Simulation summary

At the hybrid DFT (HSE06) level, N interstitial defect near the interface between SiO2 and the underlying Si3N4 (z = 1.2 Å into a-SiO2 (z = 0 at interface 1), nearest bonded atoms 1 N at q = +3 and 3 Si at q = -3) (remark: one site in one model; its rebonding leaves an atom further out short of a bond; the defect moves or rebonds away from this site; not converged with the cell's size; its depth differs with its charge; this method missed its lab check) shows a (+2/+1) charge transition level above the VBM of amorphous Si3N4 of 0.29 eV, a CTL (+2/+1) depth below the a-Si3N4 CBM of 4.15 eV, a (+2/+1) charge transition level above the VBM of amorphous SiO2 of 2.70 eV and a CTL (+2/+1) depth below the a-SiO2 CBM of 4.77 eV.